| crystal | space group | case | functional | remark | result |
|---|---|---|---|---|---|
| amorphous multicomponent oxide with In, Ga and Zn cations in a mole ratio of 1:1:4 | - | O atom (bonded to 1 In, 2 Ga and 1 Zn; 3.01 Å from the defect) at an O vacancy holding one H (charge +1; as H on metal; the missing O was bonded to 1 Ga and 3 Zn; nearest metals Ga at 1.7 Å, Zn at 1.9 Å, Zn at 2.5 Å, Zn at 2.6 Å and Zn at 3.2 Å) | HSE06 on r2SCAN geometries | such values missed their lab check; a learned potential made the glass; includes a lasting rearrangement of the glass | C_Q(¹⁷O) 1.52 MHz |
| one P atom filling a monovacancy 1.8 Å beneath the Rh(100) surface | - | - | RPBE on rescaled rev-vdW-DF2 geometries | the same calculation in rev-vdW-DF2 missed its lab check on pure metals; metastable, as the impurity lies lower away from the site | substitutional incorporation energy (P source: gaseous PH3 minus 3/2 H2, Rh sink: crystalline Rh) -0.40 eV; segregation energy relative to the equivalent site 3.7 Å below the surface (negative if this site is favored) -0.51 eV |
| gaseous CoHCl⁻ | - | triplet, anion of: chlorohydridocobalt | ωB97X-D3(BJ) | - | harmonic vibrational wavenumber (mode 1 of 4, in increasing order) 321 1/cm; harmonic vibrational wavenumber (mode 2 of 4, in increasing order) 402 1/cm; harmonic vibrational wavenumber (mode 3 of 4, in increasing order) 403 1/cm; harmonic vibrational wavenumber (mode 4 of 4, in increasing order) 1609 1/cm |
| reaction of adsorbed cyclo[C(CHC)CCHCHCH] with adsorbed O to adsorbed cyclo[C(CHC)CCCHCH] and OH on Ir(111) | - | - | harmonic transition-state theory on r2SCAN+rVV10//rev-vdW-DF2 | the same calculation in rev-vdW-DF2 missed its lab check on barriers | 200 °C forward rate constant per site at unit coverages, log10(k/s⁻¹) -2.7; 300 °C forward rate constant per site at unit coverages, log10(k/s⁻¹) 0.2; 400 °C forward rate constant per site at unit coverages, log10(k/s⁻¹) 2.3; lg(k_rev/s⁻¹) at 300 °C, site-normalised, unit coverages 6.2 |
| single Pt adatom on hydroxylated α-Al2O3(0001), with 15.3 bridging OH per nm² | - | unreacted with the surface | DFT-PBEsol | the same calculation in r2SCAN+rVV10 missed its lab check; the program warned about an electronic state | adsorption energy relative to the isolated gas-phase atom (positive = exothermic) 2.21 eV |
| AlAu | P21/m | native aluminum interstitial, most favourable hollow-site position identified, excluding dumbbell configurations, for the cell choice with β = 92° | r2SCAN + dilute-defect thermodynamics | not checked against measurements | effective defect formation energy E_f,eff from the local Arrhenius slope of concentration at 300 °C, stoichiometric compound 1.96 eV; apparent defect formation energy at 300 °C, 0.2 at.% excess Al 1.54 eV; apparent defect formation energy at 300 °C, 0.2 at.% excess Au 2.52 eV |
| the second transition state in the aqueous cleavage of the Si-O bond of Si(OH)2-O in the ring Si(OH)2O(SiH2O)3 (a cluster model of SiO2) by HF with H3O⁺ | - | 3 further explicit waters, etchant at 1 mol/L, its parts already together, associative path; at this point: Si-O breaks and 2 H transfers | ωB97M-V/SMD//B3LYP-D4 | - | WBI of the Si–O bond to the leaving group 0.41; IAO charge on the central Si atom 1.92 e; q_IAO(leaving O) -0.93 e |
| O-vacancy defect in low-density a-InGaZnO4 (5.24 g cm⁻³) | - | averaged over O sites with O–Ga coordination number 3 | DFT-r2SCAN | a learned potential made the glass; not checked against measurements | energy relative to the average O site, charge +2 0.71 eV |
| SiH4 on Mo(111) | - | - | rev-vdW-DF2 | this method missed its lab check; some starts fell apart, so it may be short-lived | adsorption energy ΔE_ads (exothermic negative) -1.35 eV |
| interstitial H near the interfaces of the HfO2/SiO2 stack on Si(110) | - | 2.7 Å into the amorphous SiO2 from interface 3, the second interface of SiO2 with HfO2, bonded to 1 O at charge +1, bonded to 2 Hf at charge -1 | DFT-HSE06 | one site in one model; shallow levels aren't counted; its depth differs with its charge | stable charge state at the Si VBM 1 e; stable charge state at the Si CBM -1 e |
| Al(N(CH3)2)Cl2 adsorbed on Al/Sc-terminated Al3Sc(111) | - | - | detailed balance with unit sticking on r2SCAN+rVV10//rev-vdW-DF2 | the same calculation in rev-vdW-DF2 missed its lab check on binding energies | log10 k_des (s⁻¹) at 200 °C -3.8; log10 k_des (s⁻¹) at 300 °C 0.0; log10 k_des (s⁻¹) at 400 °C 2.6 |
| gas-phase dissociative ionization e⁻ + ZrF(NMe2) → Zr(NMe2) + F⁺ + 2 e⁻ | - | - | r2SCAN-D4//ωB97X-D3(BJ) | not checked against measurements; a ground state's spin is unsure | thermodynamic threshold (T = 0 K) 24.45 eV |
| V_O+2H complex in a-InGaZnO (In:Ga:Zn = 4:1:1) | - | - | HSE06 (relaxed in HSE06) | a learned potential made the glass; not checked against measurements; the RPA puts such levels lower in energy | spread (1σ) of the +2/0 defect transition level over sites 0.23 eV; std. dev. of ε(+2/0) across sites, each charge state taken after any hop to lower energy 0.20 eV |
| Cl–Si(100)(2×1) with one Si–Cl bond per dimer atom | - | surface Cl atom (bonded to Hf of the adsorbate; 2.4 Å above the adsorbate-free surface's top heavy atom) beside reacted Hf(OMe)4 (turned into C4H12Cl2HfO4 (with Cl2 from the slab, on Si)), adsorbed at a surface density of 0.85 × 10¹⁴ per cm² | PBEsol ΔSCF on r2SCAN+rVV10 geometries | its lab check passed, but had no case like this; other products may be lower | Cl 2p3/2 binding energy (referenced to the vacuum level of the adsorbate-free surface, calibrated to one measured line) 203.79 eV |
| amorphous multicomponent oxide with In, Ga and Zn cations in a mole ratio of 4:2:3 | - | O atom (bonded to 3 In and 1 Ga; 3.02 Å from the defect) at interstitial H (charge -1; as H on metal; nearest metals In at 1.8 Å, In at 2.0 Å, Ga at 2.1 Å, In at 2.6 Å and In at 3.5 Å) | DFT-r2SCAN | such values missed their lab check; a learned potential made the glass; usually not the lowest form at this charge | C_Q(¹⁷O) -2.62 MHz; quadrupolar asymmetry parameter ηQ 0.43 |
| the reaction C2H4* → 2 CH2* on Al-terminated RuAl(100) | - | - | RPBE//rev-vdW-DF2 | not checked against measurements | energy change of the surface reaction, each species adsorbed on its own 0.74 eV |
| HCOOH/Co(0001), clean surface | - | not dissociated, surface concentration 1.19E14 cm-2 | vdW-DF2 | - | shortest O_ads–Co_surf bond distance 2.19 angstrom |
| bare TiN(100) | - | reaction [C4H9S]* + MoCl5 → Cl* + [C4H9S]MoCl4 at a full inhibitor layer of butanethiol (bound by BuSH → C4H9S* + ½ H2; 5.6 per nm²), less one molecule per cell,, 1.78 nm² cell, gas at 10 Pa | transition-state theory on rev-vdW-DF2//r2SCAN+rVV10 | not checked against measurements; from a constrained structure, not a true saddle; the reference layer relaxed to a lower form; the top may be a constrained point on the way into the layer; with estimated vibrations | log10 of the fraction of impinging molecules that react at 400 °C -5.9 |
| Hf(NMe2)4 adsorbed on bare α-MoO3(010) | - | not dissociated, surface concentration 0.77E14 cm-2 | rev-vdW-DF2//r2SCAN+rVV10 | not checked against measurements; the gap nearly closes, so it's sensitive to the cell and method | adsorbate binding energy Eb (more negative = stronger binding) -1.67 eV |
| gaseous SrH2⁺ | - | doublet, rearranged, cation of: strontium dihydride | ωB97X-D3(BJ) | - | charge on the Sr atom from Hirshfeld population analysis (HPA) 0.92 e; partial charge per H atom (Hirshfeld) 0.04 e; Hirshfeld atomic spin population of strontium 0.97; Hirshfeld spin population per H atom 0.01 |
| zinc-blende gallium phosphide | F-43m | silicon at an interstitial site | DD-RSH-CAM | a lower state may be missing; the guest may have taken a host atom's site; a charge may not be stable; this method missed its lab check | (1−/0) thermodynamic transition level above the valence band edge 1.76 eV; (1−/0) thermodynamic transition level below the conduction band edge 0.55 eV; (2−/1−) thermodynamic transition level above the valence band edge 1.81 eV; (2−/1−) thermodynamic transition level below the conduction band edge 0.50 eV |
| Pt | Fm-3m | free-standing 0.68 nm thick (111) film, 3 atomic layers, 300 K, current along [1-21] | DFT-PBEsol | not checked against measurements | ballistic conductance normalised to width 15.8 G₀/nm; ballistic electrical conductance divided by cross-section area 1.81 ×10¹⁵ S/m²; per-area ballistic conductance ratio (G/A)/(G/A)_bulk 0.835; (σ/τ)/(σ/τ)_bulk at equal constant τ 0.725 |
| porous OSG low-k dielectric (SiCOH) with Si:CH3 = 3:2 (represented by Si27C18O45H54) | - | reaction Si-O + HF → Si-F + H-O of one molecule with one Si-O bond, single site chosen for a low-energy transition state: bond length 1.64 Å, Si under attack with 3 O and 1 C neighbors, departing O with 2 Si neighbors and a bond angle of 128° | rev-vdW-DF2 on r2SCAN+rVV10 geometries | barely checked against measurements; the glass is a bond-switching model; probably about 0.2 eV too low, to judge by coupled cluster on molecules | ΔE‡ (relative to the separated gas molecule and glass) 0.66 eV; reaction barrier measured from the molecule's most stable state beside the bond 0.92 eV |
| monoclinic ZrO2 | P21/c | Re on Zr's site, net spin 2 μB at charge +1 and 3 μB at charge 0 | DD-r2SCAN | a lower electronic state was found; such barriers missed their lab check, and real ones can be far lower | nonradiative electron capture barrier in the Marcus approximation, charge state +1 before capture 0.24 eV |
| Ti(NMe2)4 adsorbed on 4H-SiC(0001), with one OH on each top Si atom | - | coverage 1.02 per nm², intact | HSE06-D3//r2SCAN+rVV10 | not checked against measurements; an idealized termination | adsorbate binding energy Eb (more negative = stronger binding) -0.75 eV |
| [Hf(C2H5O2)(OH)3(H2O)] in aqueous solution | - | octahedral, singlet, ligand bound by 1 alcohol O and 1 alcohol OH, protonated at coordinated alcohol O; ligand, in any protonation state: ethylene glycol | ωB97M-V/SMD//B3LYP-D4 with 12 explicit outer waters | - | net intrinsic atomic orbital charge of the outer-sphere water molecules -0.06 e |
| hydroxylated monoclinic HfO2(-111), with 2.3 terminal OH and 2.3 bridging OH per nm² | - | band of the bend of OH bonded to two Hf (the 3rd highest in wavenumber of 4 such; one mode per cell) at the reacting site after the step O-H* + Hf(OMe)4 → O-Hf(OMe)3* + MeOH, 1.3 nm² cell | DFT-PBEsol | not checked against measurements; the product may have lower forms | absolute IR intensity A per cell (E-field perpendicular to the surface) 12 km/mol |
| gas-phase reaction SiH3Cl + H2O → SiH3(OH) + HCl | - | - | ωB97M-V//PBE0-D3(BJ) | - | reaction enthalpy change, ΔH_rxn (298 K) 5.6 kJ/mol; ΔG_rxn at 298 K and 1 bar 4 kJ/mol; ΔG_rxn at 500 K and 1 bar 3 kJ/mol; ΔG_rxn at 700 K and 1 bar 2 kJ/mol |
| carbon | Fd-3m | nitrogen at an interstitial site | DFT-r2SCAN | the spin is unsure; a lower state may be missing | number of unpaired electrons per defect of charge +1 0.0; number of unpaired electrons per defect of charge 0 1; number of unpaired electrons per defect of charge -1 0.0; m_loc(N), q = 0, PAW-sphere projection -0.01 Bohr magnetons |
| a-SiO2 slab with 4.1 surface OH per nm² | - | reaction [C2H2N3]* + HfCp(NMe2)3 → NMe2* + [C2H2N3]Hf(C5H5)(NMe2)2 (HfCp(NMe2)3 = (cyclopentadienyl)tris(dimethylamido)hafnium) at a full inhibitor layer of 1,2,4-triazole (bound by triazole + OH* → C2H2N3* + H2O; 3.4 per nm²), at a gas pressure of 10 Pa, in a 1.45 nm² simulation cell | transition-state theory on r2SCAN+rVV10 | not checked against measurements; a higher saddle may lie on the way; an unconfirmed saddle; one patch of a glass that a learned potential made; the slab has a lower form; with estimated vibrations | Arrhenius activation energy Ea with the adsorbed state as initial state, T = 250 °C 0.37 eV; log10(A / s⁻¹) for the reaction from the adsorbed state at 250 °C 11.2; log10 of the rate constant from the adsorbed state in s⁻¹ at 250 °C 7.6; log10 of the fraction of impinging molecules that react at 250 °C -3.8 |
| wurtzite BeO with 16.7% Zn on the cation sublattice | - | unstressed, disorder represented by a single Be40Zn8O48 quasirandom cell | DFT-HSE06 | this method missed its lab check | calculated band gap (counting any defect levels) 6.74 eV |
| Si nitride Si-N bond cleavage by F⁻ (Si(NH2)3-NHSiF3 cluster, water as solvent) | - | explicit solvation by 3 further H2O, 1 mol dm⁻³ etchant, by an associative mechanism | B3LYP-D4/C-PCM | this method missed its lab check; ωB97M-V's Si-N barriers are far below those from measured etch rates | Gibbs free energy increase at 25 °C between the two points that define the ωB97M-V barrier 86.9 kJ/mol |